Calculations on rhombohedral KTlF$_{2}$ [R$\bar{3}$m] with DFT (r2SCAN) yield a minimum optical vibrational frequency of 40 cm-1 and a spectral width with ε′ < 0 between 30 and 330 cm⁻¹ of 113 cm-1. With an independent-particle absorption spectrum (r2SCAN, shifted to HSE06's gap), we obtain for tetragonal K$_{2}$TeCl$_{4}$ [P4/mmm] an IPA optical dielectric constant of 3.33, a difference in optical absorption threshold between polarizations of 0.28 eV and a computed absorption onset relative to the band gap of 2.43 eV. With DFT (PBEsol), we obtain for hexagonal CdTaS$_{2}$ [P6$_{3}$/mmc] (wavelength: 633, thickness: 200) a plasma energy (minimum over polarisation directions) of 3.22 eV, a second-largest principal plasma energy ħω_p as a fraction of the largest of 1, a width of the transparency window above the lowest plasmon of 0.00 eV, a R at 633 nm of 27 %, a −ε$_{1}$/ε$_{2}$ at 633 nm of 0.00 and a CIELAB L* of 64. With DFT (r2SCAN), we obtain for trigonal LuCuS$_{2}$ [P3m1] a static dielectric constant of 14.0. Calculations on β-BaCu$_{2}$S$_{2}$ with r2SCAN+rVV10, with polar phonons by Feynman's polaron yield a Fröhlich polaron mass for electrons of 0.322 m₀. Calculations on tetragonal CuInSi$_{2}$As$_{4}$ [I$\bar{4}$] with r2SCAN+rVV10 yield a ΔE$_{f}$ of -0.17 eV per atom. Calculations on AlSiCN [P3m1] with DFT (r2SCAN) yield a computed band gap E$_{g}$ of 0.00 eV. Calculations on hexagonal Sc$_{7}$P$_{3}$ [P6$_{3}$mc] with DFT (PBEsol) yield a ρ$_{calc}$ of 3.56 g/cm³ and a density of states at the Fermi energy of 1.02 per eV per atom. With r2SCAN+rVV10, we obtain for PrPd2In7 [I4/mmm] (remark: 4f levels left out) a computed band gap E$_{g}$ of 0.00 eV. Calculations on orthorhombic Cs$_{2}$SbO$_{2}$(PO$_{4}$) [Cmcm] with DFT (r2SCAN) yield an average volume per atom of 18.5 Å3/atom. With DFT (PBE), we obtain for CeThSi4 [P6/mmm] a computed band gap E$_{g}$ of 0.00 eV. With DFT (PBEsol), we obtain for trigonal Ba$_{8}$Pt$_{3}$As [P$\bar{3}$m1] a net magnetization of 0.00 μB per atom. Calculations on cubic CuAlSi [F$\bar{4}$3m] with DFT (PBEsol) yield a logarithmic average phonon frequency ω$_{log}$ of 18.1 meV and a λ⟨ω²⟩ of 183 meV². With r2SCAN+rVV10, we obtain for rhombohedral BaH$_{2}$S$_{2}$ [R$\bar{3}$m] an average volume per atom of 21.4 Å3/atom. Calculations on trigonal KNaSiF$_{6}$ [P312] with DFT (r2SCAN) yield a high-frequency dielectric constant ε$_{∞}$ of 1.72, a minimum optical vibrational frequency of 38 cm-1 and a highest Γ-point phonon frequency including LO–TO splitting of 801 cm-1. With r2SCAN with spin-orbit coupling, by independent particles and with the shift to HSE06's gap, we obtain for orthorhombic CsBr$_{2}$Cl [Pmc2$_{1}$] (gap: HSE06, wavelength: 589, thickness: 500) a difference in optical absorption threshold between polarizations including spin-orbit interaction of 3.90 eV, an absorption coefficient α at λ = 589 nm (SOC included) of 0.00 per μm, a high-frequency dielectric constant in the independent-particle approximation with spin-orbit coupling of 4.15 and a V$_{d}$ (with SOC) of 6.9.